At the transition-state theory on rev-vdW-DF2//r²SCAN+rVV10 level, the reaction Ge2H6(g) → GeH3* + GeH3* (dissociative adsorption; the two halves go to facing atoms of two dimer rows) at whichever two nearby dimer atoms give the lowest path (bare Si and bare Si) on clean Si(001)-2×1 at an in-plane strain of +1.5% (surface supercell of 2.44 nm²) (remark: r2SCAN+rVV10 missed its lab check on barriers; a barrierless path may exist; a spin crossing wasn't calculated; the path was followed in a higher electronic state) shows a log10 of the rate constant of crossing the barrier in s⁻¹ (from the adsorbed state, 800 °C) of 10.6 and a log10 of the rate constant of crossing the barrier in s⁻¹ (from the adsorbed state, 1000 °C) of 10.9.